First-principles data

Within DFT-r2SCAN, gallium replacing silicon (Ga_Si) (site 2 of 2) in BaSi2 in C2/m (substitution level 1/16) (remark: doubtful: the average over energy may be far from the value at the Fermi level itself, and can even change the other way) is found to have a density of states within about 0.4 eV of the Fermi level of 0.341 states/eV per atom.